1. CuAl [C2/m], V(Cu)–F(i) complex, V_Cu on the 2a site, β = 125° setting: DFT (r2SCAN) (remark: not checked against measurements; a lower pair with a displaced host atom isn't counted) relative formation energy of F (most stable site = 0) under extreme Cu-rich conditions, at which a native defect forms at no energy cost 0.10 eV, relative formation energy of F (most stable site = 0) under extreme Al-rich conditions, at which a native defect forms at no energy cost 0.10 eV, formation energy relative to the most stable F site, at the midpoint of the chemical potential range 0.10 eV